rhombohedral B21O24N5 (R32); hybrid DFT (HSE06); calculated smallest direct band-gap energy Eg,dir 6.35 eV; ρ 1.24 g/cm^3; ΔE vs. competing phases 30 meV per atom
orthorhombic Li3Mg2CdBi3 (Imm2); hybrid DFT (HSE06); calculated smallest direct band-gap energy Eg,dir 0.62 eV